First-principles data

Ta6GeSb (space group Pm-3, no. 200) by HSE06 (remark: doubtful: it includes the strain energy of another functional's geometry) -> heat of formation -0.23 eV per atom